DFT results

Formula; Case; Functional; Remark; E_DW [mJ/m²]; Energy barrier for rigid translation of the entire wall by one step, O crossing the cation plane [mJ/m²]
180° (010) wall between ferroelectric domains of Pca21 orthorhombic HfO₂; with the tetragonal pattern reversed and the polar layers in register, which is locally Pbca, strained across the polar axis by +3% along a and 0% along b; LDA on r2SCAN+rVV10 geometries; not checked against measurements; -17.7; 226.7